Relaxed structures from a DFT study of Al on In's site near the interface of amorphous HfO2 on amorphous In3GaZn2O8

They can include metastable forms and reference structures, such as a clean host or a free molecule. Learned potentials proposed many of the starting structures, and made any amorphous part.

A periodic cell (AlGa10Hf40In29O160Zn20), relaxed in r2SCAN:
260
Lattice="11 0 0 0 11 0 0 0 26.6804" pbc="T T T"
In 1.751 9.106 0.195
O 4.156 5.678 0.353
O 4.927 0.081 0.569
Al 9.771 1.375 0.609
Ga 0.496 3.786 0.821
O 3.539 8.247 0.766
O 10.331 5.225 0.86
O 0.622 7.428 0.956
Zn 4.93 1.909 1.172
O 0.42 1.994 1.29
O 6.953 5.306 1.408
Zn 6.937 7.359 1.373
O 7.402 9.696 1.417
O 8.896 7.335 1.58
In 9.568 9.386 1.77
In 4.948 9.513 1.938
O 0.719 9.935 1.872
Zn 7.293 0.565 2.031
In 1.833 0.781 2.096
In 3.746 6.531 2.146
O 9.338 0.488 2.205
Zn 5.847 4.131 2.434
O 1.373 4.463 2.403
In 8.809 5.236 2.379
Ga 0.702 6.252 2.366
O 3.47 2.083 2.503
O 6.462 2.332 2.455
O 5.457 7.596 2.777
O 9.284 3.278 2.94
O 3.122 10.274 2.997
O 2.106 7.076 3.278
Zn 3.005 3.665 3.514
O 4.505 4.977 3.469
O 5.849 10.757 3.464
O 10.447 6.02 3.692
In 1.533 9.025 3.681
Zn 4.245 0.75 3.841
Zn 7.788 2.483 3.925
O 10.221 9.175 3.876
O 0.75 1.478 4.083
In 0.024 3.685 4.09
O 7.85 5.674 4.27
In 10.047 0.284 4.355
In 5.804 6.606 4.706
In 9.216 7.464 4.693
O 8.101 0.732 4.858
O 7.266 8.146 4.922
O 1.904 3.79 5.121
In 6.675 10.032 5.268
O 3.558 1.426 5.445
O 7.094 3.128 5.664
O 3.881 6.939 5.678
O 1.839 9.127 5.708
O 9.835 3.815 5.755
Ga 8.093 4.704 5.897
In 1.588 1.549 6.133
In 2.675 5.329 6.34
O 4.742 9.787 6.266
O 10.8 0.229 6.394
O 6.297 5.507 6.4
Ga 3.397 8.507 6.525
O 9.896 8.048 6.559
Ga 4.255 0.478 6.882
In 7.688 1.472 6.907
Zn 5.527 3.605 6.915
Zn 0.327 9.319 6.901
O 7.49 10.414 7.16
O 5.606 1.6 7.394
O 8.775 5.426 7.502
O 1.034 5.662 7.502
O 3.85 4.237 7.584
In 10.591 4.117 7.735
O 2.715 0.42 7.846
O 0.879 2.402 7.944
Ga 9.146 7.173 7.951
O 9.097 2.372 8.085
Zn 6.436 6.081 8.208
O 2.926 8.157 8.278
In 10.415 0.68 8.504
O 6.362 4.098 8.83
O 7.529 7.65 8.752
O 0.523 9.831 8.803
Zn 1.491 6.832 9.003
In 7.051 9.772 9.079
Zn 2.181 2.01 9.339
O 10.41 7.088 9.296
Zn 5.444 1.363 9.403
In 2.669 9.89 9.467
In 4.356 4.505 9.628
O 4.968 10.432 9.57
O 7.303 1.188 9.71
O 9.094 10.074 9.701
In 8.041 3.368 9.76
O 10.055 4.298 9.819
O 5.312 6.462 9.839
O 4.024 2.48 9.909
O 2.672 5.716 10.248
Ga 10.531 8.867 10.233
O 10.472 1.255 10.488
O 2.333 0.512 10.717
O 1.345 8.096 10.684
Ga 9.802 5.967 10.794
In 7.034 7.134 11.011
In 3.795 7.269 11.082
In 8.59 0.581 11.239
O 1.681 3.017 11.195
O 8.011 5.308 11.174
O 6.657 9.164 11.156
O 9.168 7.716 11.346
Ga 5.157 10.185 11.55
In 10.632 3.074 11.596
O 3.554 9.214 11.6
Zn 0.792 0.423 11.831
O 8.52 2.719 11.76
In 3.573 1.96 11.943
O 4.08 4.127 12.079
In 2.048 4.846 12.114
O 10.821 9.738 12.071
O 5.441 0.929 12.241
O 10.883 5.29 12.181
O 5.406 6.816 12.544
In 1.361 8.388 12.777
Zn 8.052 4.244 12.889
O 8.106 10.745 13.044
O 10.82 1.527 13.138
In 9.153 8.836 13.119
O 2.588 6.634 13.201
Ga 5.007 5.152 13.26
O 2.601 1.013 13.56
O 5.216 9.888 13.688
O 6.402 4.115 13.792
O 10.728 7.544 13.88
O 1.222 3.954 13.956
Zn 5.881 8.086 13.997
O 7.734 7.735 14.075
Hf 6.368 0.446 14.222
Zn 3.384 10.395 14.342
O 9.199 4.624 14.401
Hf 10.977 5.623 14.381
Zn 9.768 0.723 14.659
Hf 1.171 2.052 14.681
O 2.244 8.796 14.685
O 4.314 5.314 14.992
O 5.184 1.938 15.085
Hf 3.138 7.009 15.347
O 8.079 0.426 15.407
O 0.476 10.957 15.377
O 10.411 2.43 15.645
Zn 8.276 6.717 15.561
O 4.896 7.994 15.676
Hf 5.804 3.899 15.763
O 1.485 5.933 15.84
O 2.45 2.379 16.224
O 5.857 10.785 16.199
O 9.994 5.967 16.26
O 3.112 10.729 16.302
O 7.47 2.801 16.364
Hf 9.24 3.872 16.412
O 6.939 5.453 16.374
Hf 1.356 9.75 16.664
Hf 4.336 1.219 16.854
O 7.624 7.941 17.047
Hf 5.803 8.945 17.216
Hf 7.772 0.91 17.325
O 4.653 3.403 17.346
O 2.514 7.836 17.301
O 10.801 8.292 17.368
O 0.121 4.097 17.58
Hf 0.64 6.422 17.662
O 9.469 10.678 17.656
Hf 1.996 3.3 17.912
O 8.609 4.637 18.2
O 5.922 1.275 18.333
O 9.22 2.064 18.253
Hf 7.065 6.011 18.347
Hf 9.031 8.801 18.318
O 5.298 7.386 18.435
O 7.214 10.026 18.534
O 1.278 10.662 18.481
O 4.485 9.891 18.55
O 3.343 1.877 18.689
O 2.177 5.161 18.717
O 0.871 2.125 19.127
Hf 10.466 0.547 19.239
Hf 10.029 3.648 19.425
O 5.957 4.817 19.356
Hf 3.58 8.13 19.354
Hf 5.215 3 19.456
O 10.664 5.833 19.495
O 8.347 7.172 19.481
O 1.457 7.682 19.716
O 9.998 9.47 19.979
Hf 2.476 0.667 20.109
Hf 5.881 10.71 20.051
O 6.796 2.419 20.512
Hf 1.506 5.735 20.63
O 9.806 1.916 20.709
O 8.661 4.46 20.697
O 3.598 6.57 20.659
O 2.698 9.682 20.726
O 4.48 1.018 20.76
O 0.615 0.154 21.021
O 5.079 9.055 20.962
O 0.442 3.966 21.061
Hf 9.28 6.287 21.125
O 4.245 3.666 21.153
Hf 0.689 9.038 21.154
O 7.333 10.648 21.384
O 2.256 1.905 21.752
O 0.088 6.928 21.87
Hf 7.48 3.439 22.012
Hf 0.267 2.119 22.131
O 7.991 7.521 22.082
Hf 4.361 5.473 22.221
O 6.366 5.132 22.428
O 2.238 5.565 22.522
Hf 3.867 9.123 22.607
Hf 8.159 9.442 22.619
Hf 4.101 2.142 22.687
O 10.174 9.316 22.72
O 1.924 8.528 22.811
O 8.834 5.266 23.04
O 4.117 0.036 23.175
O 6.158 2.259 23.225
O 8.91 2.507 23.247
O 4.72 7.334 23.277
O 4.015 4.034 23.656
O 0.586 0.606 23.77
Hf 7.254 6.489 23.813
Hf 1.31 6.799 23.789
O 0.392 3.175 23.882
O 7.228 8.561 24.238
O 8.586 10.784 24.233
Hf 7.53 1.634 24.633
Hf 9.654 4.143 24.565
Hf 10.512 10.104 24.596
O 3.161 1.88 24.676
O 10.916 5.813 24.869
O 3.72 9.168 24.889
O 6.122 0.151 25.001
O 2.772 6.261 25.027
O 5.742 5.821 25.058
O 0.572 8.396 25.192
Hf 4.074 0.113 25.306
O 7.803 3.528 25.271
Hf 1.075 1.784 25.394
O 8.429 6.169 25.457
Hf 3.631 4.247 25.608
Hf 4.453 7.333 25.591
Hf 7.322 9.797 25.991
O 10.22 2.843 26.142
O 10.717 0.32 26.172
O 9.291 9.014 26.178
O 1.889 3.571 26.293
Zn 6.617 4.579 26.322
Hf 10.048 7.015 26.334
O 2.289 0.178 26.454
O 5.106 3.195 26.465
O 8.09 0.959 26.602
O 6.036 8.272 26.558

A periodic cell (AlGa10Hf40In29O160Zn20), relaxed in HSE06:
260
Lattice="11 0 0 0 11 0 0 0 26.6804" pbc="T T T"
O 5.081 3.369 0.065
In 1.731 9.115 0.214
O 4.117 5.774 0.348
O 4.861 0.068 0.562
Al 9.79 1.376 0.585
Ga 0.493 3.79 0.805
O 3.548 8.311 0.76
O 10.326 5.24 0.885
O 0.629 7.422 0.927
Zn 4.841 1.845 1.209
O 0.473 1.971 1.221
O 6.988 5.36 1.392
Zn 6.937 7.401 1.39
O 7.39 9.733 1.393
O 8.907 7.372 1.582
In 9.548 9.412 1.771
Zn 7.307 0.628 1.929
O 0.698 9.934 1.882
In 4.912 9.551 1.973
Zn 5.695 4.115 2.08
O 9.353 0.51 2.186
In 3.738 6.592 2.152
In 1.744 0.797 2.251
Ga 0.669 6.244 2.338
O 6.435 2.326 2.428
O 1.334 4.454 2.404
In 8.792 5.241 2.405
O 3.411 2.065 2.556
O 5.444 7.635 2.781
O 9.271 3.302 2.986
O 3.063 10.277 3.03
O 2.073 7.085 3.238
O 4.517 4.983 3.355
Zn 3.001 3.72 3.493
O 5.796 10.753 3.494
O 10.434 6.051 3.686
In 1.492 9.005 3.69
Zn 4.206 0.747 3.886
Zn 7.707 2.501 3.909
O 10.188 9.198 3.88
O 0.688 1.481 4.112
In 0.007 3.73 4.115
O 7.87 5.697 4.298
In 9.992 0.287 4.377
In 5.804 6.574 4.681
In 9.191 7.481 4.694
O 8.062 0.73 4.857
O 7.238 8.146 4.908
O 1.898 3.816 5.104
In 6.637 10.018 5.271
O 3.496 1.386 5.493
O 7.103 3.127 5.686
O 3.863 6.909 5.664
O 1.812 9.085 5.703
O 9.846 3.846 5.783
Ga 8.092 4.703 5.909
In 1.549 1.514 6.159
O 4.71 9.772 6.273
O 10.781 0.21 6.4
In 2.662 5.312 6.359
O 6.287 5.505 6.387
Ga 3.379 8.479 6.514
O 9.877 8.017 6.56
Ga 4.229 0.449 6.918
In 7.666 1.458 6.902
Zn 5.53 3.6 6.928
Zn 0.309 9.297 6.906
O 7.451 10.41 7.157
O 5.587 1.585 7.382
O 8.751 5.404 7.529
O 1.038 5.627 7.534
O 3.859 4.253 7.592
In 10.585 4.101 7.752
O 2.697 0.39 7.887
O 0.864 2.379 7.948
Ga 9.14 7.145 7.958
O 9.087 2.331 8.075
Zn 6.434 6.057 8.206
O 2.901 8.152 8.266
In 10.394 0.66 8.514
O 7.522 7.636 8.747
O 6.361 4.08 8.844
O 0.491 9.817 8.809
Zn 1.497 6.816 9.023
In 7.047 9.745 9.072
Zn 2.179 1.972 9.347
O 10.396 7.066 9.306
Zn 5.445 1.357 9.398
In 2.646 9.853 9.484
In 4.351 4.491 9.627
O 4.997 10.427 9.553
O 7.303 1.215 9.731
O 9.071 10.067 9.71
In 8.042 3.346 9.757
O 10.04 4.27 9.819
O 4.02 2.475 9.915
O 5.309 6.432 9.851
Ga 10.512 8.851 10.239
O 2.685 5.707 10.273
O 10.459 1.23 10.493
O 2.333 0.478 10.731
O 1.321 8.096 10.688
Ga 9.796 5.944 10.798
In 7.031 7.109 10.992
In 3.818 7.225 11.127
O 6.644 9.124 11.14
In 8.576 0.578 11.238
O 1.673 2.996 11.194
O 8.013 5.3 11.178
O 9.159 7.699 11.344
O 3.574 9.178 11.546
Ga 5.161 10.166 11.522
In 10.634 3.048 11.588
Zn 0.78 0.4 11.835
O 8.535 2.713 11.757
In 3.571 1.938 11.936
O 4.068 4.1 12.098
In 2.047 4.816 12.114
O 10.812 9.713 12.085
O 5.427 0.9 12.233
O 10.886 5.26 12.171
O 5.426 6.777 12.555
In 1.332 8.341 12.775
Zn 8.047 4.223 12.891
O 8.089 10.723 13.023
O 10.833 1.521 13.144
In 9.142 8.819 13.104
O 2.605 6.619 13.176
Ga 4.999 5.121 13.273
O 2.617 1.012 13.559
O 5.212 9.872 13.681
O 6.397 4.089 13.797
O 10.715 7.507 13.862
O 1.233 3.943 13.95
Zn 5.886 8.072 13.989
O 7.746 7.769 14.115
Hf 6.372 0.42 14.21
Zn 3.38 10.378 14.336
O 9.195 4.612 14.407
Hf 10.974 5.592 14.373
Zn 9.79 0.73 14.688
Hf 1.189 2.038 14.677
O 2.237 8.777 14.657
O 4.322 5.302 15.003
O 5.206 1.916 15.093
Hf 3.137 7.001 15.342
O 8.084 0.427 15.393
O 0.499 10.957 15.391
O 10.434 2.439 15.643
Zn 8.285 6.706 15.567
O 4.896 7.978 15.672
Hf 5.818 3.881 15.768
O 1.486 5.919 15.821
O 2.463 2.363 16.226
O 5.876 10.768 16.199
O 10.008 5.946 16.256
O 3.127 10.71 16.299
O 7.481 2.788 16.375
Hf 9.248 3.861 16.422
O 6.958 5.429 16.381
Hf 1.374 9.736 16.671
Hf 4.348 1.205 16.852
O 7.63 7.915 17.067
Hf 5.81 8.925 17.209
Hf 7.777 0.895 17.316
O 4.67 3.371 17.343
O 2.5 7.822 17.271
O 10.803 8.277 17.375
O 0.132 4.086 17.586
Hf 0.65 6.407 17.646
O 9.466 10.665 17.662
Hf 2.003 3.286 17.909
O 9.239 2.05 18.245
O 8.629 4.629 18.206
O 5.932 1.254 18.337
Hf 7.08 5.996 18.349
Hf 9.038 8.789 18.326
O 5.309 7.371 18.434
O 4.498 9.869 18.541
O 7.217 10.007 18.527
O 1.286 10.653 18.482
O 3.355 1.871 18.692
O 2.184 5.147 18.707
O 0.888 2.113 19.128
Hf 10.479 0.538 19.235
O 5.967 4.793 19.336
Hf 10.046 3.634 19.426
Hf 3.619 8.116 19.387
Hf 5.227 2.981 19.459
O 10.686 5.83 19.496
O 8.363 7.158 19.486
O 1.495 7.675 19.724
O 10.013 9.465 19.979
Hf 5.878 10.688 20.033
Hf 2.484 0.666 20.112
O 6.808 2.412 20.513
Hf 1.523 5.728 20.623
O 9.83 1.904 20.702
O 8.681 4.447 20.7
O 3.613 6.537 20.664
O 2.707 9.684 20.731
O 4.491 1.004 20.753
O 5.065 9.021 20.933
O 0.63 0.15 21.015
O 0.454 3.958 21.055
Hf 9.301 6.272 21.119
Hf 0.709 9.032 21.147
O 4.278 3.649 21.175
O 7.317 10.608 21.376
O 2.275 1.898 21.759
O 0.107 6.919 21.866
Hf 7.485 3.438 22.006
Hf 0.285 2.11 22.129
O 8.017 7.51 22.076
Hf 4.361 5.459 22.247
O 6.374 5.128 22.421
O 2.242 5.548 22.519
Hf 3.88 9.107 22.606
Hf 8.188 9.43 22.6
Hf 4.121 2.135 22.695
O 10.201 9.313 22.711
O 1.945 8.505 22.799
O 8.833 5.261 23.038
O 4.124 0.028 23.166
O 6.179 2.244 23.225
O 8.925 2.505 23.23
O 4.766 7.323 23.252
O 4.042 4.018 23.687
O 0.605 0.613 23.765
Hf 7.247 6.49 23.786
Hf 1.313 6.788 23.784
O 0.399 3.162 23.885
O 7.253 8.558 24.211
O 8.604 10.769 24.213
Hf 9.67 4.128 24.544
Hf 7.558 1.609 24.61
Hf 10.544 10.103 24.583
O 3.222 1.884 24.718
O 3.757 9.138 24.833
O 10.909 5.813 24.868
O 6.138 0.152 25.025
O 5.729 5.811 25.048
O 2.798 6.248 24.994
O 7.814 3.5 25.249
O 0.582 8.39 25.181
Hf 4.069 0.078 25.287
Hf 1.109 1.774 25.407
O 8.415 6.154 25.452
Hf 3.649 4.295 25.637
Hf 4.467 7.348 25.596
Hf 7.346 9.779 25.964
O 10.705 0.334 26.141
O 10.23 2.871 26.157
O 9.309 9.014 26.169
O 2.253 0.104 26.324
O 1.9 3.596 26.283
Zn 6.752 4.679 26.275
Hf 10.041 7.015 26.336
O 6.069 8.262 26.522
O 8.112 0.968 26.581

A periodic cell (AlGa10Hf40In29O160Zn20, charge -1, net moment 1 μB), relaxed in HSE06:
260
Lattice="11 0 0 0 11 0 0 0 26.6804" pbc="T T T"
O 5.078 3.349 0.03
In 1.727 9.107 0.222
O 4.112 5.76 0.337
O 4.835 0.067 0.546
Al 9.776 1.367 0.573
O 3.55 8.301 0.739
Ga 0.49 3.781 0.806
O 10.317 5.225 0.862
O 0.639 7.4 0.913
Zn 4.842 1.847 1.204
O 0.498 1.948 1.174
O 6.981 5.351 1.38
Zn 6.936 7.399 1.385
O 7.396 9.723 1.38
O 8.909 7.362 1.553
In 9.553 9.408 1.774
O 0.7 9.931 1.876
Zn 7.301 0.597 1.98
In 4.896 9.551 1.968
Zn 5.72 4.109 2.128
In 3.744 6.583 2.146
O 9.348 0.513 2.172
In 1.718 0.805 2.308
Ga 0.681 6.244 2.342
O 6.434 2.318 2.426
O 1.337 4.451 2.393
In 8.792 5.244 2.392
O 3.408 2.066 2.551
O 5.448 7.636 2.766
O 9.272 3.304 2.969
O 3.069 10.274 3.035
O 2.083 7.087 3.238
O 4.516 4.982 3.364
Zn 2.996 3.718 3.497
O 5.812 10.752 3.477
O 10.435 6.039 3.678
In 1.498 9.004 3.717
Zn 4.222 0.755 3.875
Zn 7.723 2.504 3.905
O 10.184 9.185 3.877
O 0.67 1.509 4.117
In 10.994 3.739 4.12
O 7.865 5.695 4.29
In 9.996 0.27 4.394
In 5.8 6.577 4.683
In 9.192 7.477 4.702
O 8.06 0.732 4.854
O 7.233 8.14 4.925
O 1.892 3.813 5.113
In 6.642 10.017 5.275
O 3.502 1.392 5.481
O 7.1 3.131 5.678
O 3.873 6.91 5.681
O 1.827 9.073 5.738
O 9.837 3.864 5.792
Ga 8.085 4.711 5.911
In 1.552 1.552 6.158
O 4.72 9.776 6.29
O 10.794 0.221 6.417
In 2.659 5.316 6.357
O 6.287 5.501 6.392
Ga 3.396 8.475 6.542
O 9.88 8.028 6.57
Ga 4.232 0.461 6.905
In 7.671 1.466 6.893
Zn 5.525 3.604 6.918
Zn 0.314 9.307 6.917
O 7.462 10.417 7.167
O 5.591 1.592 7.389
O 8.74 5.416 7.542
O 1.038 5.635 7.543
O 3.85 4.243 7.593
In 10.581 4.112 7.759
O 2.711 0.417 7.896
O 0.863 2.395 7.963
Ga 9.142 7.157 7.965
O 9.08 2.341 8.087
Zn 6.453 6.059 8.205
O 2.935 8.151 8.31
In 10.398 0.669 8.517
O 7.526 7.646 8.764
O 0.508 9.821 8.83
O 6.36 4.083 8.852
Zn 1.497 6.822 9.026
In 7.053 9.76 9.08
Zn 2.187 1.989 9.349
O 10.398 7.073 9.316
Zn 5.442 1.362 9.393
In 2.659 9.882 9.478
In 4.355 4.495 9.618
O 4.989 10.432 9.574
O 9.079 10.068 9.726
O 7.297 1.208 9.75
In 8.039 3.345 9.76
O 10.038 4.279 9.831
O 5.315 6.438 9.843
O 4.026 2.483 9.931
Ga 10.523 8.854 10.248
O 2.692 5.706 10.28
O 10.462 1.236 10.499
O 2.339 0.492 10.741
O 1.326 8.077 10.709
Ga 9.796 5.951 10.806
In 7.032 7.118 10.99
In 3.816 7.256 11.074
In 8.582 0.58 11.245
O 1.673 3.005 11.206
O 8.011 5.309 11.189
O 6.644 9.133 11.155
O 9.162 7.703 11.355
Ga 5.159 10.174 11.533
In 10.634 3.056 11.588
O 3.568 9.188 11.577
Zn 0.781 0.404 11.833
O 8.535 2.717 11.766
In 3.573 1.946 11.945
O 4.062 4.097 12.12
In 2.051 4.826 12.121
O 10.82 9.716 12.095
O 10.888 5.27 12.182
O 5.429 0.906 12.253
O 5.401 6.787 12.546
In 1.339 8.344 12.786
Zn 8.051 4.232 12.894
O 8.1 10.729 13.036
O 10.834 1.524 13.146
In 9.144 8.822 13.11
O 2.573 6.609 13.223
Ga 4.997 5.133 13.274
O 2.618 1.016 13.569
O 5.215 9.875 13.693
O 6.4 4.107 13.8
O 10.713 7.52 13.881
O 1.231 3.945 13.961
Zn 5.88 8.071 13.981
O 7.74 7.769 14.114
Hf 6.374 0.423 14.213
Zn 3.381 10.379 14.337
O 9.201 4.622 14.411
Hf 10.985 5.603 14.378
Zn 9.786 0.728 14.679
Hf 1.185 2.042 14.677
O 2.236 8.783 14.675
O 4.326 5.304 15.01
O 5.209 1.922 15.095
Hf 3.135 6.996 15.345
O 8.085 0.43 15.4
O 0.493 10.957 15.393
O 10.428 2.435 15.646
Zn 8.288 6.705 15.562
O 4.895 7.978 15.67
Hf 5.819 3.885 15.768
O 1.49 5.915 15.839
O 2.462 2.366 16.226
O 5.874 10.771 16.201
O 10.011 5.951 16.261
O 3.125 10.717 16.301
O 7.483 2.792 16.376
Hf 9.251 3.864 16.418
O 6.96 5.433 16.38
Hf 1.374 9.738 16.665
Hf 4.348 1.209 16.852
O 7.632 7.917 17.063
Hf 5.81 8.925 17.204
Hf 7.778 0.897 17.319
O 4.668 3.373 17.343
O 2.505 7.824 17.281
O 10.804 8.281 17.373
O 0.131 4.082 17.586
Hf 0.65 6.411 17.656
O 9.466 10.665 17.662
Hf 2.002 3.286 17.908
O 9.237 2.048 18.249
O 8.629 4.628 18.202
O 5.932 1.256 18.336
Hf 7.083 5.996 18.347
Hf 9.038 8.789 18.323
O 5.311 7.372 18.43
O 4.499 9.868 18.535
O 7.218 10.008 18.523
O 1.285 10.654 18.479
O 3.354 1.87 18.689
O 2.184 5.145 18.708
O 0.887 2.111 19.125
Hf 10.479 0.536 19.235
O 5.965 4.796 19.33
Hf 10.046 3.631 19.426
Hf 3.612 8.114 19.376
Hf 5.228 2.982 19.459
O 10.683 5.824 19.493
O 8.367 7.157 19.481
O 1.486 7.668 19.716
O 10.012 9.465 19.975
Hf 5.876 10.686 20.031
Hf 2.483 0.664 20.111
O 6.809 2.417 20.509
Hf 1.521 5.723 20.624
O 4.491 1.003 20.746
O 9.831 1.9 20.702
O 8.674 4.442 20.689
O 3.609 6.539 20.656
O 2.707 9.678 20.717
O 5.068 9.02 20.926
O 0.631 0.144 21.011
O 0.449 3.958 21.052
Hf 9.302 6.263 21.12
Hf 0.709 9.027 21.143
O 4.27 3.648 21.165
O 7.32 10.604 21.367
O 2.27 1.897 21.754
O 0.107 6.913 21.86
Hf 7.49 3.435 22.011
Hf 0.28 2.104 22.139
O 8.019 7.502 22.068
Hf 4.362 5.459 22.242
O 6.373 5.121 22.414
O 2.242 5.544 22.512
Hf 3.883 9.098 22.601
Hf 8.19 9.424 22.594
Hf 4.119 2.136 22.693
O 10.203 9.303 22.701
O 1.947 8.501 22.789
O 8.832 5.247 23.023
O 4.113 0.027 23.149
O 6.176 2.237 23.212
O 8.928 2.497 23.226
O 4.774 7.312 23.232
O 4.042 4.018 23.676
O 0.59 0.616 23.753
Hf 7.248 6.483 23.785
Hf 1.313 6.785 23.785
O 0.396 3.163 23.884
O 7.254 8.551 24.197
O 8.607 10.762 24.196
Hf 7.557 1.598 24.605
Hf 9.665 4.127 24.551
Hf 10.548 10.092 24.579
O 3.223 1.887 24.708
O 3.785 9.127 24.807
O 10.913 5.804 24.856
O 6.139 0.139 25.005
O 5.735 5.808 25.042
O 2.802 6.245 24.978
O 7.799 3.498 25.23
O 0.586 8.378 25.17
Hf 4.065 0.072 25.271
Hf 1.103 1.762 25.414
O 8.427 6.139 25.431
Hf 3.641 4.282 25.629
Hf 4.471 7.341 25.595
Hf 7.351 9.775 25.959
O 10.685 0.324 26.128
O 9.309 9.002 26.144
O 2.229 0.066 26.241
O 10.213 2.859 26.15
O 1.89 3.593 26.269
Zn 6.719 4.644 26.277
Hf 10.042 7.008 26.33
O 6.077 8.253 26.505
O 8.101 0.956 26.56
